DFT results

Calculations on an O atom (of a hydroxyl; neighbours In at 2.24 Å (which has 6 O), In at 2.28 Å (6 O), In at 2.34 Å (6 O); H at 0.996 Å; 1.0 Å from the defect) at interstitial H (charge +1; as a hydroxyl; nearest metals Zn at 2.4 Å, In at 2.5 Å, In at 2.6 Å, In at 2.7 Å and In at 3.0 Å) in amorphous In-Ga-Zn oxide (In:Ga:Zn = 5:1:6) with LAK with a full core hole on r2SCAN geometries (remark: such values missed their lab check; a learned potential made the glass; the structure isn't a minimum in HSE06) yield a shift in the O K-edge absorption threshold with respect to the same atom without the defect of 1.96 eV and an O K-edge XAS centroid shift vs. the same atom in the defect-free structure of 1.26 eV. Calculations on an O atom (of a hydroxyl; neighbours Zn at 1.97 Å (which has 5 O), Zn at 2.05 Å (5 O), Zn at 2.09 Å (5 O); H at 0.969 Å; 0.97 Å from the defect) at interstitial H (charge +1; as a hydroxyl; nearest metals Zn at 2.4 Å, Zn at 2.5 Å, Zn at 2.5 Å, Zn at 2.6 Å and Zn at 2.6 Å) in amorphous InZnO_x (In/Zn = 1/5) with LAK with a full core hole on r2SCAN geometries (remark: such values missed their lab check; a learned potential made the glass; includes a lasting rearrangement of the glass) yield a shift in the O K-edge absorption threshold with respect to the same atom without the defect of 1.23 eV and an O K-edge XAS centroid shift vs. the same atom in the defect-free structure of 1.27 eV. Calculations on an O atom (neighbours Zn at 1.99 Å (which has 3 O), Zn at 2.06 Å (4 O), In at 2.12 Å (5 O), In at 2.19 Å (6 O); 2.0 Å from the defect) at an O vacancy (charge 0; the missing O was bonded to 3 In and 1 Zn; nearest metals In at 1.8 Å, In at 2.0 Å, Zn at 2.5 Å, In at 2.7 Å and In at 3.5 Å) in amorphous InZnO_x (In/Zn = 1/3) with LAK with a full core hole on r2SCAN geometries (remark: such values missed their lab check; a learned potential made the glass; it may ionize in a larger cell) yield a shift in the O K-edge absorption threshold with respect to the same atom without the defect of -0.31 eV and an O K-edge XAS centroid shift vs. the same atom in the defect-free structure of -0.53 eV. With r2SCAN with a full core hole, we obtain for an O atom (of a hydroxyl; neighbours Ga at 1.93 Å (which has 5 O), In at 2.21 Å (6 O), Ga at 2.34 Å (5 O); H at 0.983 Å; 0.98 Å from the defect) at interstitial H (charge +1; as a hydroxyl; nearest metals Ga at 2.4 Å, In at 2.6 Å, Ga at 2.8 Å, Ga at 2.9 Å and In at 3.0 Å) in amorphous InGaO_x (In/Ga = 2/1) (remark: such values missed their lab check; a learned potential made the glass) a shift in the O K-edge absorption threshold with respect to the same atom without the defect of 1.50 eV and an O K-edge XAS centroid shift vs. the same atom in the defect-free structure of 0.83 eV. Calculations on an O atom (neighbours In at 2.08 Å (which has 4 O), In at 2.20 Å (5 O), In at 2.22 Å (5 O), In at 2.23 Å (5 O); 2.3 Å from the defect) at an O vacancy (charge 0; the missing O was bonded to 3 In; nearest metals In at 1.7 Å, In at 1.9 Å, In at 2.3 Å, In at 3.1 Å and Ga at 3.3 Å) in amorphous phase of In-Ga-Zn-O with 2:1:1 cation stoichiometry with r2SCAN with a full core hole (remark: such values missed their lab check; a learned potential made the glass) yield a shift in the O K-edge absorption threshold with respect to the same atom without the defect of -0.28 eV and an O K-edge XAS centroid shift vs. the same atom in the defect-free structure of -0.07 eV. Calculations on an O atom (neighbours Ga at 1.84 Å (which has 4 O), Zn at 1.87 Å (3 O), Zn at 1.94 Å (4 O); 2.41 Å from the defect) at an O vacancy (charge +2; the missing O was bonded to 1 Ga and 3 Zn; nearest metals Zn at 2.1 Å, Zn at 2.2 Å, Zn at 2.3 Å, Ga at 2.4 Å and Zn at 3.5 Å) in amorphous GaZnO_x (Ga/Zn = 1/5) with LAK with a full core hole on r2SCAN geometries (remark: such values missed their lab check; a learned potential made the glass; includes a lasting rearrangement of the glass) yield a shift in the O K-edge absorption threshold with respect to the same atom without the defect of -0.24 eV and an O K-edge XAS centroid shift vs. the same atom in the defect-free structure of -0.01 eV. Calculations on a hydroxyl's O at interstitial H (charge +1) in amorphous phase of In-Ga-Zn-O with 1:2:1 cation stoichiometry with r2SCAN with half a core hole (remark: such values missed their lab check; a learned potential made the glass; some sites include a lasting rearrangement of the glass) yield a chemical shift of the O K-edge NEXAFS onset from the same atom's defect-free value, mean across 32 sites of 2.01 eV, an O K-edge absorption onset shift relative to the same atom without the defect, minimum over 32 sites of 0.96 eV, an O K-edge XANES onset shift vs. the same atom without the defect (max of 32 sites) of 3.00 eV, a site-to-site variation in the shift of the oxygen K-edge onset (1σ, 32 sites) of 0.43 eV, an average defect-induced shift in the absorption onset of the O K edge, same atom with and without the defect, for the 8 absorbing sites bonded to 2 Ga of 1.94 eV and a ΔE_onset at the O K absorption edge (same atom, with defect minus without), mean over the 5 sites with 1 Ga + 1 Zn coordination of 2.22 eV. Calculations on an O atom (neighbours Ga at 1.77 Å (which has 3 O), Ga at 1.83 Å (4 O), Zn at 2.08 Å (5 O); 3.12 Å from the defect) at an O vacancy (charge +2; the missing O was bonded to 1 In, 1 Ga and 1 Zn; nearest metals In at 2.1 Å, Ga at 2.4 Å, Zn at 2.7 Å, Ga at 3.6 Å and Ga at 3.7 Å) in amorphous InGaZnO4 cooled from the melt at 3 K/ps with LAK with a full core hole on r2SCAN geometries (remark: such values missed their lab check; a learned potential made the glass; includes a lasting rearrangement of the glass) yield a shift in the O K-edge absorption threshold with respect to the same atom without the defect of -1.52 eV and an O K-edge XAS centroid shift vs. the same atom in the defect-free structure of -0.23 eV.